[DFT-r2SCAN] Sr8In3 in P-1: volume per atom = 41 Å³ per atom
[DFT-r2SCAN] Mo8 Si15 in No. 12: volume per atom = 13 Å³ per atom